| Compound | Space group | Case | Theory | Remark | Result |
|---|---|---|---|---|---|
| bare Si0.5Ge0.5(100), with buckled dimers (p(2×2)) | - | reaction SiH2Cl2 → SiH2Cl* + Cl*, 1.22 nm² cell | HSE06-D3(BJ)//r2SCAN+rVV10 | r2SCAN+rVV10 missed its lab check on barriers; a lower path may exist; one random arrangement of the alloy | saddle-point energy relative to the isolated reactants -0.49 eV |
| gaseous Mg(vinyl)2 | - | name: divinylmagnesium | ωB97M-V//ωB97X-D3(BJ) | - | Mg 3s character of the added electron's orbital in the geometry-optimised anion 45 %; C 2p character of the added electron's orbital in the geometry-optimised anion 9 %; C 2s character of the added electron's orbital in the geometry-optimised anion 7 %; excess-electron MO fraction outside the free atoms' occupied AO shells (optimized anion) 38 %; rms radius of the added electron's orbital at the anion equilibrium geometry 2.7 angstrom |
| gaseous Se(SiMe3)2 | - | name: bis(trimethylsilyl)selenium | r2SCAN-D4//ωB97X-D3(BJ) | not checked against measurements | vertical IE 8.06 eV; adiabatic ionization energy 7.75 eV |
| clean (001) surface of silicon with 2×1 periodicity | - | reaction SiHCl(g) → SiHCl* (addition to dangling bonds; the Si atom bridges the two sites) at the two atoms of one dimer (bare Si and bare Si), 2.36 nm² cell | r2SCAN+rVV10 | - | Si–Si interatomic distance in the product geometry, shorter of the two new bonds 2.32 angstrom; maximum length of the two newly formed Si-Si bonds in the product state 2.32 angstrom |
| hexagonal Ru | P6_3/mmc, #194 | O atoms randomly occupying interstitial sites, 3.1 per 100 lattice sites | GGA-PBEsol | - | g(EF), electronic density of states per atom at the Fermi level 0.81 states/(eV atom) |
| amorphous SiO2 with 4.1×10¹⁴ OH/cm² | - | reaction O-H* + O-W(NtBu)2(NMe2)* → (O)2W(NtBu)2* + HNMe2 (later ligand exchange; following O-H* + W(NtBu)2(NMe2)2 → O-W(NtBu)2(NMe2)* + HNMe2; the grafted W is bonded to one O of the surface), 1.45 nm² cell | r2SCAN+rVV10 | may be largely strain; one patch of a glass that a learned potential made | new W-O bond length in the product 1.95 angstrom |
| amorphous In-Zn oxide (In:Zn = 1:3) | - | Zn atom (bonded to 4 O; 3.51 Å from the defect) at an O vacancy (charge 0; the missing O was bonded to 1 In and 3 Zn; nearest metals Zn at 1.7 Å, In at 1.9 Å, Zn at 2.1 Å, Zn at 2.4 Å and Zn at 3.2 Å) | r2SCAN meta-GGA | not checked against measurements; a learned potential made the glass; it may ionize in a larger cell; with the core hole its sign may differ | Zn 1s binding energy shift in the initial-state approximation, relative to the Zn mean in the pristine film -0.32 eV; defect-induced initial-state shift in the Zn 1s binding energy of the same atom -0.08 eV |
| reaction Nb(CH3O)5(g) + 2 SiCl4(g) → NbSi2(s) + 5 CO(g) + 7/2 H2(g) + 8 HCl(g) | - | - | ωB97M-V with measured sublimation enthalpies and rev-vdW-DF2's formation energy of the solid | this method missed its lab check | 298 K reaction enthalpy 12.11 eV |
| reaction Co(iPr-dad)* → Co* + iPr-dad* on Al/Co-terminated CoAl(110) | - | iPr-dad: 1,4-diisopropyl-1,4-diazabutadiene | rev-vdW-DF2 | this method missed its lab check; the program warned about an electronic state; DFT didn't follow the whole path | ETS − EIS, with the adsorbed reactant as initial state 0.96 eV |
| orthorhombic NiB | Cmcm, #63 | - | LAK | not checked against measurements | ballistic conductance per unit area across the (001) plane 0.839 ×10¹⁵ S/m²; ballistic conductance per unit area across the (100) plane 0.585 ×10¹⁵ S/m²; ballistic conductance per unit area across the (010) plane 0.693 ×10¹⁵ S/m²; ballistic conductance per unit area across the (110) plane 0.602 ×10¹⁵ S/m²; ballistic conductance per unit area across the (101) plane 0.674 ×10¹⁵ S/m²; ballistic conductance per unit area across the (011) plane 0.788 ×10¹⁵ S/m² |
| W(110) (clean surface) | - | reaction Ru(EtCp)2 → C14H17Ru* + H* (by C-H scission; Ru(EtCp)2 = bis(ethylcyclopentadienyl)ruthenium) at a full inhibitor layer of trimethoxy(propyl)silane (bound by Si(nPr)(OMe)3 → SiC5H13O2* + CH2O* + ½ H2; 2.0 per nm²), less one molecule per cell,, 1.48 nm² cell | r2SCAN+rVV10 | not checked against measurements; the reference layer relaxed to a lower form | saddle-point energy relative to the isolated reactants -1.53 eV; transition-state energy relative to the adsorbed state 0.33 eV; transition-state energy difference between the inhibited and uninhibited surfaces (inhibited − uninhibited, each at its best site) 2.49 eV; reaction energy with the products still adsorbed, referenced to the separated reactants -2.64 eV |
| C(0001) (graphite) | - | one impact of a neutral 5 eV Ar atom, incident at 60° from the normal, on a line that passes 1.62 Å from C at the top and 0.99 Å from C at the top, slab at 0 K, at the moment of the greatest force on the projectile | RPBE on r2SCAN geometries | not checked against measurements; one trajectory, not a mean | E_pot − E_pot(slab at rest, projectile at ∞) 1.12 eV |